First-principles data

P on Hf's site in monoclinic HfO2 in P21/c (net spin 1 μB at charge 0 and 0 μB at charge -1) was studied in r2SCAN (remark: one charge is never the lowest (negative U); such energies were too low in their lab check), where its photon energy of vertical emission on electron capture at charge 0, if radiative equals 1.30 eV and its vertical electron photoionization energy of the defect in charge state -1 equals 3.71 eV. A vacant O site (Va_O) in β-gallium oxide (O site surrounded by 3 Ga atoms averaging 1.91 Å away, m_tot(q = +1) = 1 μB, m_tot(q = 0) = 0 μB, q = 0 not in its ground-state configuration) was studied in DD-r²SCAN (remark: one charge is never the lowest (negative U); the host also self-traps holes; such values missed their lab check), where its vertical emission energy for radiative hole capture at charge state 0 equals 2.18 eV and its vertical photoionization energy for hole emission from charge state +1 equals 4.92 eV.